First-principles data

crystal	space group	system	theory	remark	result
Pt2GeSi	Fm-3m	on the lattice of Ru2GeSi	DFT (r2SCAN)	-	average nearest-neighbor distance 2.568 angstrom; mean Pt-site bond distance (CN = 8) 2.568 angstrom
ordered Rb0.8K0.2H	R-3m, no. 166	-	DFT (r2SCAN)	without LO-TO splitting	top zone-centre optical mode 756 cm^-1
Ca3In2O6	I4/mmm, no. 139	-	DFT (r2SCAN)	-	min. optical phonon freq. at Γ (imag. as negative) -152.9 cm^-1; mean electronic dielectric constant ε∞ 3.877; directionally averaged long-wavelength refractive index 1.969
Cl4MoOTl	C2, no. 5	-	r²SCAN+rVV10	-	directionally averaged hole effective mass (harmonic mean) 1.087 mₑ; maximum local spin moment 0.466 μ_B
Ca2S3Y	P-3m1, no. 164	-	r²SCAN+D3(BJ)	-	formation enthalpy -2.51 eV per atom
O7Si2VZr	C2, no. 5	-	DFT (PBEsol)	-	me* 1.74 mₑ
In3Ga2AlN6	P3m1	-	DFT (r2SCAN)	-	min. optical phonon freq. at Γ (imag. as negative) 54.18 cm^-1; isotropic average of the lattice thermal conductivity tensor at 300 K 51.71 W/m-K; basal-plane (⊥ c) lattice thermal conductivity at T = 300 K 64.63 W/m-K; isotropic average of the lattice thermal conductivity tensor at 300 K in the absence of isotopic disorder 53.39 W/m-K
LaNiZnGe2	I-4m2	on the lattice of LaPdZnGe2	hybrid DFT (HSE06)	-	calculated band-gap energy 0.00 eV